DFT results

Within r2SCAN+rVV10//rev-vdW-DF2, the reaction Si3H8* → SiH3SiHSiH3* + H* on Si-terminated CoSi2(111) precovered with 2.7 Me-amd per nm² (1.49 nm² cell, Me-amd: N,N'-dimethylacetamidinate) (remark: not checked against measurements; the layer rearranges into a lower form than its reference; the layer has a lower arrangement that the search missed) is found to have a ΔrE for separately adsorbed species of -0.81 eV. The reaction NH2* + H* → NH* + H2(g) (elimination from an adsorbed fragment; the group's H leaves with the other site's H) at two bonded surface atoms (Al-NH2 and N-H) on otherwise bare AlN(10-10) (1.23 nm² surface cell) was studied in rev-vdW-DF2//r2SCAN+rVV10 (remark: not checked against measurements; the initial surface has a lower form; the surface rearranged as it relaxed), where its best-site reaction energy, products separated equals 3.66 eV.